Calculated properties

formula & symmetry & system & functional & result \\
\hline
Cd1 I4 Pb1 & P4/mmm, No. 123 & - & optB88-vdW & volume 39.0 Å³ per atom \\
YNbO4 & Cmmm & - & PBE & lowest optical phonon at the zone centre (negative if imaginary) -213.0 cm⁻¹; mean electronic relative permittivity 5.261; long-wavelength refractive index (mean over directions) 2.294 \\
TaRuCN & P-6 & - & SCAN & density of states within about 0.4 eV of the Fermi level 0.533 states/eV per atom \\
WSe$_{2}$ & - & 2D sheet & HSE06@PBE & calculated band gap 2.14 eV \\
Ti$_{4}$CoAl$_{7}$ & Imm2 & -1.5% (001) biaxial strain & PBE & lattice constant a 3.827 Å; lattice constant b 3.855 Å; lattice constant c 24.50 Å; density 4.036 g/cm³; mean distance to the nearest neighbour 2.705 Å; shortest distance from Ti to its first shell of neighbours 2.682 Å \\
CdSn$_{4}$S$_{5}$ & I4/mmm & +0.75% (001) biaxial strain & MACE-MPA-0 (machine-learned potential) & energy relative to the unstrained cell 0.818 meV/atom; mean in-plane stress, positive in tension 0.670 GPa \\
wurtzite CdS & P6$_{3}$mc & (0001) in-plane biaxial strain of +2%, no out-of-plane cell relaxation & PBEsol & mean distance to the nearest neighbour 2.559 Å; shortest distance from Cd to its first shell of neighbours 2.559 Å; longest distance from Cd to its first shell of neighbours 2.561 Å \\
Re$_{3}$O$_{4}$ & R-3m & under 3 GPa pressure & PBEsol & lattice constant a 5.152 Å; lattice constant c 18.70 Å; density 14.43 g/cm³; mean distance to the nearest neighbour 2.045 Å; shortest distance from O to its first shell of neighbours 1.976 Å; longest distance from O to its first shell of neighbours 2.156 Å \\